First-principles data

With rev-vdW-DF2, we obtain for a neutral Sb-on-Se antisite (next to 3 Cu) in SnCuSbSe₃ (P2₁/m) (pure-element reservoirs, 24-atom supercell) (remark: doubtful: it includes the strain energy of another functional's geometry) a formation enthalpy of 1.17 eV.

Calculations on AgNaC₂ (P4/mmm) with PBEsol yield an elastic stiffness c13 of 4.03 GPa, an elastic stiffness c33 of 406.8 GPa, an elastic stiffness c44 of 3.26 GPa and a VRH Poisson's ratio of 0.291.

Calculations on the neutral Se vacancy (site 4 of 5) in a sheet of Sn₄TiS₅Se₅ (supercell of 30 atoms) with HISS (remark: doubtful) yield a valence band maximum below the vacuum level of 6.57 eV.

With PBEsol, we obtain for Cu₃Ag₅ (P-4m2) a D(E) averaged from about 0.4 eV below to about 0.4 eV above EF of 0.287 states/eV per atom.